compound	symmetry	theory	result
NiRh<sub>2</sub>Cu<sub>6</sub>	P-1	r2SCAN	C11 304 GPa; C12 112 GPa; C13 145 GPa; C22 330 GPa; C23 132 GPa; C33 292 GPa
Y<sub>6</sub>Co<sub>2</sub>Ga	Immm	r2SCAN	C11 96.0 GPa; C12 31.9 GPa; C13 39.4 GPa; C22 84.3 GPa; C23 31.8 GPa; C33 94.5 GPa
Zr2Ti3Ru	R-3m	r2SCAN	C11 203 GPa; C12 90.4 GPa; C13 99.6 GPa; C33 227 GPa; C44 40.3 GPa; C14 8.3 GPa
SrRu2O8	R-3	r2SCAN	C15 1.3 GPa
HgBiSb	P2<sub>1</sub>/m	r²SCAN+rVV10	C11 18.4 GPa; C12 6.3 GPa; C13 12.6 GPa; C22 42.8 GPa; C23 19.1 GPa; C33 32.9 GPa
Ta<sub>4</sub>Al<sub>3</sub>	P6/mmm	r2SCAN	C11 330 GPa; C12 114 GPa; C13 98.6 GPa; C33 365 GPa; C44 77.2 GPa
BaTi8O16	C2/c	r²SCAN+U	C46 0.8 GPa
YPd<sub>4</sub>Au<sub>3</sub>O<sub>12</sub>	Im-3	r2SCAN	C11 255 GPa; C12 182 GPa; C44 64.3 GPa
Zr3Rh5	Cmcm	r2SCAN	C11 256 GPa; C12 174 GPa; C13 145 GPa; C22 231 GPa; C23 181 GPa; C33 278 GPa
C<sub>2</sub>H<sub>8</sub>N<sub>8</sub>O<sub>6</sub>Sr	C2/c	r²SCAN+rVV10	C44 9.3 GPa; C55 8.1 GPa; C66 13.6 GPa; C15 -0.2 GPa; C25 -1.6 GPa; C35 -12.4 GPa
V<sub>3</sub>Mn<sub>4</sub>Fe	P4/mmm	r2SCAN	C11 165 GPa; C12 26.1 GPa; C13 67.0 GPa; C33 193 GPa; C44 81.1 GPa; C66 88.6 GPa
La<sub>4</sub>Ni<sub>2</sub>InGe<sub>4</sub>	C2/m	r2SCAN	C46 1.8 GPa
K<sub>3</sub>AlAs<sub>2</sub>	P-1	r²SCAN+rVV10	C45 0.0 GPa; C46 -1.1 GPa; C56 -2.5 GPa
AgMgPt<sub>2</sub>O<sub>6</sub>	Cmmm	r2SCAN	C44 2.9 GPa; C55 61.1 GPa; C66 75.2 GPa
Cs<sub>2</sub>Mn(SO<sub>4</sub>)F<sub>3</sub>	P2<sub>1</sub>/c	r²SCAN+U	C46 1.0 GPa
Nb<sub>2</sub>MnRh<sub>3</sub>	Cmmm	r2SCAN	C11 253 GPa; C12 157 GPa; C13 179 GPa; C22 275 GPa; C23 178 GPa; C33 358 GPa
BaIrIn	C2/m	r2SCAN	C11 60.7 GPa; C12 34.6 GPa; C13 20.6 GPa; C22 120 GPa; C23 26.1 GPa; C33 66.9 GPa
Ba<sub>2</sub>ScAg<sub>3</sub>Sb<sub>4</sub>	P-4m2	r²SCAN+rVV10	C11 76.1 GPa; C12 36.0 GPa; C13 46.0 GPa; C33 84.0 GPa; C44 28.7 GPa; C66 18.8 GPa
potassium Kurrol's salt (KPO<sub>3</sub>)	P2<sub>1</sub>/c	r2SCAN	C11 33.1 GPa; C12 18.8 GPa; C13 23.4 GPa; C22 81.4 GPa; C23 14.2 GPa; C33 49.9 GPa
SrNiZn<sub>2</sub>	Cmcm	r2SCAN	C44 16.7 GPa; C55 34.7 GPa; C66 20.8 GPa
C<sub>5</sub>H<sub>8</sub>FNO<sub>2</sub>	P2<sub>1</sub>2<sub>1</sub>2<sub>1</sub>	r²SCAN+rVV10	C44 11.5 GPa; C55 22.0 GPa; C66 10.5 GPa
TiNbB<sub>2</sub>	Amm2	r2SCAN	C44 202 GPa; C55 197 GPa; C66 250 GPa
MgTi<sub>5</sub>N<sub>6</sub>	C2/m	r2SCAN	C46 10.6 GPa
TaFe2B2	I4/mmm	r2SCAN	C11 375 GPa; C12 257 GPa; C13 107 GPa; C33 491 GPa; C44 176 GPa; C66 256 GPa
BaAg<sub>2</sub>SnSe<sub>2</sub>S<sub>2</sub>	C2	r²SCAN+rVV10	C44 17.5 GPa; C55 11.9 GPa; C66 18.9 GPa; C15 1.9 GPa; C25 -5.6 GPa; C35 -2.1 GPa
Au<sub>2</sub>ZnAl<sub>2</sub>	Pmmn	r2SCAN	C11 185 GPa; C12 75.6 GPa; C13 97.5 GPa; C22 180 GPa; C23 103 GPa; C33 143 GPa
ScGaSi	C2/m	r2SCAN	C11 191 GPa; C12 59.7 GPa; C13 34.4 GPa; C22 176 GPa; C23 77.3 GPa; C33 172 GPa
inverse spinel zinc orthostannate	Imma	r2SCAN	C44 92.0 GPa; C55 76.4 GPa; C66 43.3 GPa
BaAu<sub>2</sub>Zn<sub>5</sub>	Immm	r2SCAN	C11 80.0 GPa; C12 52.6 GPa; C13 54.9 GPa; C22 105 GPa; C23 46.5 GPa; C33 97.8 GPa
L12 LuGa<sub>3</sub>	-	r2SCAN	C11 131 GPa; C12 50.4 GPa; C44 40.5 GPa
SrYNi<sub>2</sub>Ge<sub>4</sub>	Amm2	r2SCAN	C11 165 GPa; C12 46.3 GPa; C13 81.9 GPa; C22 137 GPa; C23 62.4 GPa; C33 156 GPa
Ca<sub>3</sub>Au<sub>4</sub>Ge<sub>2</sub>	C2/m	r2SCAN	C46 -6.7 GPa